DFT results

Task: estimate the r2SCAN result for tetragonal CsBr2F11 in I4/mcm.
Answer: hole mass (in the ab plane) 16 m_e and hole mass (along c) 10 m_e

Q: What does r2SCAN give for tetragonal BaMnPF in P4/nmm?
A: The hole mass (in the ab plane) is 0.54 m_e.

Task: estimate the r2SCAN+rVV10 result for KNa5P2 in Immm.
Answer: hole mass (along a) 0.41 m_e, hole mass (along b) 2.9 m_e and hole mass (along c) 44 m_e

Q: What does r2SCAN+rVV10 give for SrLuCuTe3 in Cmcm?
A: The hole mass (along a) is 0.31 m_e, the hole mass (along c) is 0.57 m_e and the hole mass (along b) is 1.1 m_e.